Calculated properties

When the (111) surface of Ag2HfIn [Fm-3m] is calculated with r2SCAN meta-GGA, the work function φ is 4.53 eV. We ran r2SCAN meta-GGA on a (001)-oriented GdFe2Ge2 surface [I4/mmm] and found that its work function φ is 2.87 eV. When wurtz-stannite Cu2MgSiS4 is calculated with HSE06 hybrid DFT, the double refraction at 248 nm calculated from HSE06 hybrid-functional bands is 0.189 and the HSE06 refractive index at 248 nm is 3.13. When CoPd2Te2 [Ibam] is calculated with Eliashberg theory (on r2SCAN's linear response, with PBEsol's spin-orbit correction), the γ (r2SCAN, with SOC correction if any) is 4.54 mJ/(mol K²), the anisotropic Migdal–Eliashberg critical temperature T_c (r²SCAN, SOC-corrected where applicable) is 0.0 K, the λ is 0.171, the superconducting critical temperature T_c (isotropic Migdal–Eliashberg, r2SCAN, with any spin–orbit coupling correction) is 0.0 K, the electron–phonon coupling constant times mean square phonon energy (r2SCAN, including any spin–orbit correction) is 42 meV² and the logarithmically averaged phonon energy ħω_log is 12.2 meV.